Cu2TiSc (P4/mmm) (-3.6% biaxial strain in the (001) plane, other dimensions held) was studied in DFT-PBEsol, where its net magnetic moment μ equals 0.13 μ_B/atom.
Within PBE+U, dolomite-type CoCaC2O6 is found to have a net magnetic moment μ of 0.30 μ_B/atom.